First-principles data

According to HSE, a Ba$_7$Pd(BO$_3$)$_6$(10$\bar{1}$1) slab in No. 148 (top layer Ba, then 2 O, from the bulk band edges) has an electron affinity of 1.87 eV.
At the r²SCAN level, a BiGaO$_3$(001) slab in No. 54 (top layer a half layer of O, then Ga, from the bulk band edges) shows an electron affinity of 4.18 eV.
According to r²SCAN+U, the (310) surface of GaMoO4 in I41md (ending in 2 O over GaMo, from the bulk band edges) has an electron affinity of 4.62 eV.
According to HSE, a LaY$_2$TaO$_7$(001) slab in No. 63 (top layer Y$_2$O$_3$, then 2 O, from the bulk band edges) has an electron affinity of 0.60 eV.